low-density non-crystalline InGaZnO4 (mass density 5.24 g/cm³), O atom (neighbours Zn at 2.00 Å (which has 4 O), Zn at 2.02 Å (4 O), Zn at 2.08 Å (4 O), In at 2.15 Å (5 O); 2.62 Å from the defect) at interstitial H (charge -1; as H on metal; nearest metals Zn at 1.8 Å, In at 1.9 Å, Zn at 2.7 Å, Ga at 2.7 Å and In at 2.8 Å); DFT-r2SCAN (remark: such values missed their lab check; a learned potential made the glass; usually not the lowest form at this charge; includes a lasting rearrangement of the glass); quadrupole coupling C_Q of ¹⁷O -1.31 MHz; field-gradient asymmetry η 0.57